Computed values

- WMoScCsO₈ in P3m1: GGA-PBE mean atomic volume 21.1 A^3/atom
- NbTiO₄ in Pnc2: GGA-PBEsol mean atomic volume 10.9 A^3/atom
- TaWGe2Si2 in C2/m: GGA-PBE mean atomic volume 15.1 A^3/atom
- PbCsIClBr in Pmmm: PBE+D3 mean atomic volume 43.4 A^3/atom